{"compound": "Rb₂LaBiTeS₃", "space_group": "Pm", "method": "HSE06", "formation energy [eV per atom]": -1.36}
{"compound": "BaSrZnAsSb", "space_group": "Pm", "method": "LDA", "formation energy [eV per atom]": -0.89}